Computed values

Formula; Symmetry; Theory; Remark; Mixing enthalpy with respect to Pm-3m BaZrO3 and Pm-3m BaPbO3 [meV per atom]
Ba2ZrPbO6; Fm-3m; RPA@r2SCAN; doubtful: the cell and its end members may not have kept one structure; -21.15